DFT results

## monoclinic YAgSn2S4 [#10]
r2SCAN results
electron effective mass m*: 0.58 m0

## monoclinic La4Cu2Sn5 [#12]
r2SCAN results
per-atom electron population of the occupied La(5d) states: 2.2
occupied La 5d band center relative to the Fermi level: -2.24 eV
per-atom electron population of the occupied La(4f) states: 0.1
occupied La 4f band center relative to the Fermi level: -1.57 eV
per-atom electron population of the occupied Cu(3d) states: 9.7
occupied Cu 3d band center relative to the Fermi level: -3.37 eV

## Ba3H2As4O14 [C2/c]
r2SCAN results
⟨V_Bader⟩(Ba): 24.7 Å3
⟨V_Bader⟩(H): 1.4 Å3
⟨V_Bader⟩(As): 8.0 Å3
⟨V_Bader⟩(O): 17.0 Å3

## triclinic Ag4P3Se4 [#2]
r2SCAN+SOC results
spin-splitting energy ΔE (VB): 0.00 meV
linear-in-k valence-band spin-splitting parameter: 0.00 eV Å
conduction band spin-splitting energy: 0.00 meV
SOC-induced spin-splitting parameter α (conduction band): 0.00 eV Å

## Tb3Os [Pnma]
r2SCAN results
Bader partial charge averaged over Tb sites: 0.93 e
Bader partial charge averaged over Os sites: -2.78 e

## triclinic C24H23NO5S [#1]
r2SCAN+SOC results
r2SCAN gap with SOC: 2.23 eV

## rhombohedral Zn12InAl6 [#166]
r2SCAN results
unscreened Drude plasma energy: 5.89 eV
minimum Drude plasma frequency over polarization directions: 5.63 eV
ħω of the lowest plasmon: 12.92 eV
localized surface plasmon resonance quality factor −ε1/ε2 at 633 nm: 1.5
fraction of incident sunlight absorbed by an opaque specimen: 15 %
visible light transmittance of a 10 nm film: 11 %

## cubic RbBaAlH6 [#216]
r2SCAN results
VB1–VB2 splitting: 1.12 eV